Computed values

[LDA] Ga3AlPAs3 [No. 156], (0001) plane strained biaxially by +2%, remaining dimensions unchanged: computed smallest direct gap = 0.481 eV
[HSE06] NaIn3Sb2Te2 [P-4m2]: computed smallest direct gap = 0.798 eV
[DD-RSH-CAM] potassium mercury bismuth fluoride (KHgBiF6) [No. 174]: computed smallest direct gap = 7.360 eV
[B1WC] rubidium silver rhodium fluoride (Rb2AgRhF6) [No. 225]: computed smallest direct gap = 3.396 eV